DFT results

bare MgO(100), surface Mg atom (bonded to 5 O, and to Al of the adsorbate; 0.1 Å below the adsorbate-free surface's top heavy atom; one of 2 alike) beside the adsorbed product of the step AlMe3 → AlMe2* + Me*, coverage 0.71 per nm² / r2SCAN+rVV10 (remark: the product may have lower forms) / shortest Mg-O bond distance: 1.99 angstrom / length of the longest magnesium–oxygen bond: 2.24 angstrom / length of the Mg-Al bond to the adsorbed species: 2.50 angstrom